Computed values

PuSbI6 (C2, No. 5) by r²SCAN+rVV10 shifted to the HSE06 gap → n(589 nm, E ⊥ ab) 2.31, refractive index n at 5° from [100] (λ = 589 nm) 2.37, refractive index n for 589 nm light polarised nearly perpendicular to (010) 2.37
zircon-type lutetium orthovanadate (I41/amd, No. 141) by r²SCAN shifted to the HSE06 gap → real part of the refractive index at 589 nm with the electric field perpendicular to c 2.07, refractive index at 589 nm for light polarized along c 2.25
GaSn4Sb5 (R3m, No. 160) by r²SCAN+rVV10 shifted to the HSE06 gap → real part of the refractive index at 589 nm with the electric field perpendicular to c 4.31, refractive index at 589 nm for light polarized along c 3.81
NaLaSe2 (R-3m, No. 166) by r²SCAN+rVV10 shifted to the HSE06 gap → real part of the refractive index at 589 nm with the electric field perpendicular to c 2.56, refractive index at 589 nm for light polarized along c 2.40
Rb2TlUCl8 (P2/m, No. 10) by r²SCAN+U shifted to the HSE06 gap → 589 nm refractive index for polarization 21° off the c-axis 1.75, index of refraction for b-polarized light (589 nm) 1.83, refractive index n at 21° from [100] (λ = 589 nm) 1.85
Ca11Mn2N10 (Cm, No. 8) by r²SCAN shifted to the HSE06 gap → 589 nm refractive index for polarization 12° off the c-axis 2.29, index of refraction for b-polarized light (589 nm) 2.30, refractive index n at 15° from [100] (λ = 589 nm) 2.41
RbLuMgS3 (Cmcm, No. 63) by r²SCAN+rVV10 shifted to the HSE06 gap → refractive index n along [100] at λ = 589 nm 2.20, index of refraction for b-polarized light (589 nm) 2.09, refractive index at 589 nm for light polarized along c 2.17
RbLiNpO3 (Cmcm, No. 63) by r²SCAN shifted to the HSE06 gap → refractive index n along [100] at λ = 589 nm 2.25, index of refraction for b-polarized light (589 nm) 1.78, refractive index at 589 nm for light polarized along c 1.95